{"compound": "GaAgSi2As2P2", "space_group": "P-4, no. 81", "method": "r2SCAN meta-GGA", "net spin moment [Bohr magnetons per atom]": 0.0}
{"compound": "6R-CaGe2", "space_group": "R-3m, no. 166", "method": "r2SCAN meta-GGA", "compression modulus [GPa]": 57}